Compound	Space group	Case	Theory	Remark	Surface energy per unit area [J m⁻²]
Ag₂NOF₇	P1	(-111) surface	r2SCAN+rVV10	may be polar	0.35
ZnAlAsS	R3m	(11-20) surface	r²SCAN	-	0.66
LiAlAs2	Pca21	(100) surface	r²SCAN	-	0.51
Fe₈Co₇Ni	R3m	(01-12) surface	r²SCAN	-	2.63
K₃NaMg₂Si₂O₈	Pca2₁	(101) surface	r2SCAN+rVV10	-	0.93
Ge3P5	Cm	(001) surface	r²SCAN	-	0.03
BaTaVO₆	Pmc2₁	(110) surface	r2SCAN+rVV10	-	0.87
CoNi₂Si₆	P-3m1	(10-13) surface, NM calculation	r²SCAN	-	1.55